Computed values

| formula | space group | case | functional | longest Nb–neighbour distance in the first coordination sphere [Å] | strain perpendicular to the (001) plane [%] |
|---|---|---|---|---|---|
| orthorhombic ZrNb<sub>3</sub>Si<sub>2</sub>Ge<sub>2</sub> | Pmm2, no. 25 | +0.8% (001) biaxial strain | DFT-PBEsol | 3.195 | -0.869 |